{"formula": "Al3P2Sb", "sg": "I-4m2", "xc": "r2SCAN meta-GGA", "calculated band gap [eV]": 1.30}
{"formula": "Ra2LaAsO6", "sg": "Fm-3m", "xc": "B1WC", "calculated band gap [eV]": 5.24}
{"formula": "La5TiIn2N2 (lanthanum titanium indium nitride)", "sg": "I4/mmm", "xc": "HSE06 hybrid DFT", "calculated band gap [eV]": 0.00}
{"formula": "VBiO5 (vanadium bismuth oxide)", "sg": "C2/c", "case": "(001) in-plane biaxial strain of +0.75%", "xc": "r²SCAN50+SOC", "calculated band gap [eV]": 5.17}
{"formula": "BaCaHgF6 (barium calcium mercury fluoride)", "sg": "Imm2", "xc": "HSE06 hybrid DFT", "calculated band gap [eV]": 5.02}
{"formula": "Au2InAlSe4 (gold indium aluminum selenide)", "sg": "I-4", "case": "at the lattice parameters of Ag2InAlSe4", "xc": "HSE06 hybrid DFT", "calculated band gap [eV]": 0.45}
{"formula": "Si3Ge2Sn", "sg": "P3m1", "xc": "HSE06 hybrid DFT", "calculated band gap [eV]": 0.39}
{"formula": "GaAl2As3", "sg": "P3m1", "case": "+2% biaxial strain in the (10-10) plane", "xc": "PBE0-1/3", "calculated band gap [eV]": 2.96}